Computed values

According to DFT-PBEsol, KLaHf2O6 (potassium lanthanum hafnium oxide) [No. 38] has a V/N of 13.6 Å³/atom.

According to DFT (LDA), ordered AlIn0.5Ga0.5O3 [No. 164] (+1.5% uniaxial strain along [0001]) (remark: doubtful) has a harmonic mean of the directional hole effective masses of 1.516 m_e.

According to SevenNet-l3i5 (machine-learned potential), V2WTiO8 [Pm] has a polycrystalline shear modulus in the Voigt-Reuss-Hill approximation of 61.98 GPa, a Hill-averaged Young's modulus of 167.5 GPa, a Poisson's ratio (Voigt–Reuss–Hill average) of 0.351, a longitudinal wave speed cL in a polycrystal of 6.842 km s⁻¹, a transverse acoustic velocity vT in polycrystalline form of 3.274 km s⁻¹ and a θD^el of 492.2 K.

According to HSEsol, Cu2InScO4 (copper indium scandium oxide) [No. 164] has a computed Eg of 1.85 eV.

According to SCAN, RbVO2 [P4/mmm] (on the lattice of KVO2) has a computed Eg of 0.00 eV.

According to LDA+U, TiVO4 (titanium vanadium oxide) [No. 30] has a net magnetization of 0.17 μB/atom.

At the SevenNet-0 (machine-learned potential) level, Hf5CN4 [No. 166] (remark: without LO-TO splitting) shows an ω_max(Γ) of 539 1/cm.

According to PET-OMat-S (machine-learned potential), AlVCSi [No. 160] has a min. optical phonon freq. at Γ (imag. as negative) of 173.4 1/cm.

At the DFT-PBE level, Li2F (lithium fluoride) [No. 164] shows a V/N of 12.3 Å³/atom.

At the PET-OMAD-S (machine-learned potential) level, ordered Sn0.5Si0.5C [No. 160] (+0.8% biaxial strain in the (0001) plane) shows a strain energy of 1.865 meV atom⁻¹ and a half-trace of the in-plane stress tensor (compression negative) of 2.894 GPa.

At the WC level, ordered Hf0.75Ti0.25S2 [No. 115] shows a me* of 0.18 m_e.

According to MACE-MPA-0 (machine-learned potential), Pb2ZrTiO6 [I4/m] (-1.5% biaxial strain in the (001) plane) has a V/N of 13.3 Å³/atom.